We ran RPBE at r²SCAN's lattice on F on O's site next to N on O's site in Si2N2O (Cmc21) (charge 0, Cs symmetry) and found that its mean distance from N to 2 Si neighbours (for the defect's N) is 1.629 Å and its mean distance from F to 2 Si neighbours (for the defect's F) is 1.803 Å.
We ran PBEsol at r²SCAN's lattice on the N–Ge complex (N_i–Ge_Si) in Si-I (defect charge -1, C1 point symmetry) and found that its mean distance from N to 2 Si neighbours (for the defect's N, 64-site cell, one k-point) is 1.667 Å.
We ran r²SCAN on the Cu–N complex (Cu_i–N_O) in low quartz (SiO2) (defect charge +2, C1 point symmetry) and found that its mean distance from N to 2 Si neighbours (for the defect's N) is 1.757 Å and its net spin moment is 2 μB.